La₃NPSb in P2₁/m, #11 by DFT-PBEsol -> calculated band gap 0.00 eV
Al₂As₄BGa in R3m, #160, neutral aluminum on the arsenic site (next to 1 Al and 3 B), relative to the pure elements, supercell of 32 atoms by DFT-r2SCAN -> formation energy 1.74 eV
Al₃In₃SSeTe₄ in Cm, #8 by r2SCAN+D3(BJ) -> hole mass (harmonic mean over directions) 0.676 m_e, energy of mixing from In3Al3S2Te4 and In3Al3Se2Te4 in the Cm structure 0.650 meV/atom
Pd in Fm-3m, (311) surface, 5.8 Å film by MEAM (force field) -> surface energy 1.73 J/m² [lab value: Pd (fcc, Fm-3m): mean surface energy = 2.1 J/m²]